Computed values

## Ti3VN4 (Cmmm), -2.25% biaxial strain in the (001) plane
PBEsol results
density of electronic states g(E) within roughly 0.2 eV on either side of the Fermi level: 0.447 states/eV per atom
energy difference ΔE with respect to the unstrained lattice: 19.40 meV atom⁻¹
average in-plane stress (σ_xx + σ_yy)/2 (tensile > 0): -15.71 GPa

## Cr4Zn2CAs (P-3m1)
BLYP results
density of electronic states g(E) within roughly 0.2 eV on either side of the Fermi level: 1.020 states/eV per atom
spin polarization ratio near the Fermi energy: 0.32 %
largest atomic spin magnetic moment: 0.071 Bohr magnetons

## NbV5C2As2 (Amm2)
PBEsol results
remark: doubtful
density of electronic states g(E) within roughly 0.2 eV on either side of the Fermi level: 0.717 states/eV per atom

## WIr4 (I4/m), constrained to the WPt4 lattice
PBEsol results
density of electronic states g(E) within roughly 0.2 eV on either side of the Fermi level: 0.872 states/eV per atom

## MgCu2Zn3Si2 (P3m1)
HSE06 results
density of electronic states g(E) within roughly 0.2 eV on either side of the Fermi level: 0.224 states/eV per atom

## Mg4Bi2N (I4/mmm)
PBEsol+D3(BJ) results
density of electronic states g(E) within roughly 0.2 eV on either side of the Fermi level: 0.368 states/eV per atom

## NiPtCuAl3 (Pmm2), at 7.5 GPa
LDA results
density of electronic states g(E) within roughly 0.2 eV on either side of the Fermi level: 0.413 states/eV per atom

## Ni4Au3In3 (P2/m)
MS1 results
density of electronic states g(E) within roughly 0.2 eV on either side of the Fermi level: 0.548 states/eV per atom

## RhCo4Ga5 (P4/mmm), -0.5% uniaxial strain along [001]
BEEF-vdW results
density of electronic states g(E) within roughly 0.2 eV on either side of the Fermi level: 0.464 states/eV per atom
spin polarization ratio near the Fermi energy: 30.25 %
largest atomic spin magnetic moment: 0.285 Bohr magnetons

## RuPt4NiAl4 (Amm2)
BEEF-vdW results
density of electronic states g(E) within roughly 0.2 eV on either side of the Fermi level: 0.511 states/eV per atom
spin polarization ratio near the Fermi energy: 2.57 %
largest atomic spin magnetic moment: 0.358 Bohr magnetons

## FeNi5Al2 (I4/mmm)
PBEsol results
density of electronic states g(E) within roughly 0.2 eV on either side of the Fermi level: 0.844 states/eV per atom
spin polarization ratio near the Fermi energy: -69.66 %
largest atomic spin magnetic moment: 2.442 Bohr magnetons

## GeSe (P6_3/mmc), at 1 GPa
LDA results
density of electronic states g(E) within roughly 0.2 eV on either side of the Fermi level: 0.156 states/eV per atom
Fermi velocity averaged over the Fermi surface: 6.360 10⁵ m/s

## La2GaAl2Ge (P-6m2)
TM results
density of electronic states g(E) within roughly 0.2 eV on either side of the Fermi level: 0.414 states/eV per atom

## ReNi4Pd2Zn (P-4m2)
r2SCAN results
density of electronic states g(E) within roughly 0.2 eV on either side of the Fermi level: 0.765 states/eV per atom

## Ge3Si2C (Cm), (001)-plane biaxial strain: +1%
r2SCAN results
density of electronic states g(E) within roughly 0.2 eV on either side of the Fermi level: 0.059 states/eV per atom
energy difference ΔE with respect to the unstrained lattice: 2.255 meV atom⁻¹
average in-plane stress (σ_xx + σ_yy)/2 (tensile > 0): 2.120 GPa

## NaCl-type HgO, initial space group I4/mmm
HSE06 results
density of electronic states g(E) within roughly 0.2 eV on either side of the Fermi level: 0.273 states/eV per atom
Fermi velocity averaged over the Fermi surface: 3.119 10⁵ m/s
total energy with respect to the NaCl-type structure: 0.00 meV atom⁻¹

## LaGa2 (P6/mmm)
r2SCAN results
density of electronic states g(E) within roughly 0.2 eV on either side of the Fermi level: 0.461 states/eV per atom
Fermi velocity averaged over the Fermi surface: 5.165 10⁵ m/s

## Rh2Al2Sn (P-3m1)
vdW-DF3-opt1 results
density of electronic states g(E) within roughly 0.2 eV on either side of the Fermi level: 0.441 states/eV per atom

## HfGe (Immm)
r2SCAN results
density of electronic states g(E) within roughly 0.2 eV on either side of the Fermi level: 0.762 states/eV per atom
Fermi velocity averaged over the Fermi surface: 4.197 10⁵ m/s
G_Hill: 60.30 GPa
VRH Young's modulus: 156.3 GPa
Poisson's ratio (Voigt–Reuss–Hill average): 0.296
polycrystalline longitudinal sound velocity: 4.349 km s⁻¹

## WNi7 (I4/mmm), constrained to the WPd7 lattice
PBEsol results
density of electronic states g(E) within roughly 0.2 eV on either side of the Fermi level: 1.344 states/eV per atom
spin polarization ratio near the Fermi energy: -42.20 %
largest atomic spin magnetic moment: 0.649 Bohr magnetons

## ordered YTe0.5S0.5 (P6_3/mmc)
HSE03 results
density of electronic states g(E) within roughly 0.2 eV on either side of the Fermi level: 0.224 states/eV per atom
G_Hill: 46.59 GPa
VRH Young's modulus: 117.2 GPa
elastic constant C11: 122.6 GPa
elastic constant C12: 48.91 GPa
elastic constant C13: 61.61 GPa

## Pd2Al (P6_3/mmc)
rSCAN results
density of electronic states g(E) within roughly 0.2 eV on either side of the Fermi level: 0.265 states/eV per atom

## Y4Ni2ZnGa (R-3m)
HSE06 results
density of electronic states g(E) within roughly 0.2 eV on either side of the Fermi level: 0.553 states/eV per atom

## CsRb3Pb2Sb4 (Amm2)
r2SCAN results
remark: doubtful
density of electronic states g(E) within roughly 0.2 eV on either side of the Fermi level: 0.764 states/eV per atom

## HfTe (P6_3/mmc)
r2SCAN results
density of electronic states g(E) within roughly 0.2 eV on either side of the Fermi level: 0.317 states/eV per atom

## tetragonal CsO2, under biaxial strain of +2.4% in the (001) plane, other dimensions fixed
PBEsol results
remark: doubtful: the average over energy may be far from the value at the Fermi level itself, and can even change the other way
density of electronic states g(E) within roughly 0.2 eV on either side of the Fermi level: 2.228 states/eV per atom

## Mn2Zn3Al3 (Pmmm)
PBEsol+SOC results
density of electronic states g(E) within roughly 0.2 eV on either side of the Fermi level: 0.363 states/eV per atom
largest atomic spin magnetic moment: 2.549 Bohr magnetons
largest absolute orbital contribution to an atom's magnetic moment: 0.018 Bohr magnetons

## SrHg2Ga2 (P4/nmm), -2% biaxial strain in the (110) plane
PBEsol results
remark: doubtful
density of electronic states g(E) within roughly 0.2 eV on either side of the Fermi level: 0.341 states/eV per atom

## PdCd (Pm-3m), constrained to the PdIn lattice
MVS results
density of electronic states g(E) within roughly 0.2 eV on either side of the Fermi level: 0.392 states/eV per atom

## Zr2Nb2B3 (C2/m)
HISS results
density of electronic states g(E) within roughly 0.2 eV on either side of the Fermi level: 0.309 states/eV per atom

## AuPbBi (P3m1), (0001)-plane biaxial strain: +2%
LDA results
density of electronic states g(E) within roughly 0.2 eV on either side of the Fermi level: 0.401 states/eV per atom
Fermi velocity averaged over the Fermi surface: 7.755 10⁵ m/s

## BaPbNCl (Pmm2)
WC results
density of electronic states g(E) within roughly 0.2 eV on either side of the Fermi level: 0.278 states/eV per atom
Fermi velocity averaged over the Fermi surface: 3.769 10⁵ m/s